Calculated properties

* KNaCdSn (F-43m): TASK near-Fermi-level density of states (DOS, window half-width ≈ 0.2 eV) 0.012 states/eV per atom
* CoNiCuSn2 (P3m1): r²SCAN+rVV10 near-Fermi-level density of states (DOS, window half-width ≈ 0.2 eV) 0.541 states/eV per atom
* Zr2Zn3Si (Pmm2), in the Zr2Zn3Ga lattice: HSE12s near-Fermi-level density of states (DOS, window half-width ≈ 0.2 eV) 0.412 states/eV per atom
* ZrMoN (P4/nmm): LDA near-Fermi-level density of states (DOS, window half-width ≈ 0.2 eV) 0.429 states/eV per atom